DD-r²SCAN + one-dimensional multiphonon theory with HSE06 coupling predicts that the La_Hf–H_i center in monoclinic hafnium oxide (P21/c) (net spin 1 μB at charge +1 and 0 μB at charge 0, in a metastable form at charge 0) (remark: the host also self-traps holes; from an extrapolated curve; such values missed their lab check badly, and real capture can be far faster) has a direct NMP hole capture cross section, 300 K, charge state 0 of 4.7e-15 cm². HSE06 + one-dimensional multiphonon theory predicts that the point defect Hg_Si in 4H-silicon carbide (on the hexagonal site of Si, net spin 1 μB at charge -1 and 0 μB at charge -2) (remark: from an extrapolated curve; other routes probably dominate; such values missed their lab check badly, and real capture can be far faster) has a direct NMP hole capture cross section, 300 K, charge state -2 of 1.3e-20 cm², a direct NMP hole capture cross section, 150 K, charge state -2 of 1.1e-20 cm², a direct NMP hole capture cross section, 450 K, charge state -2 of 2.6e-20 cm², a direct multiphonon hole capture coefficient at 300 K for the defect in charge state -2 of 1.1e-13 cm³/s and an apparent activation energy Eσ for hole capture at charge -2, from the cross-section near 300 K of 0.03 eV.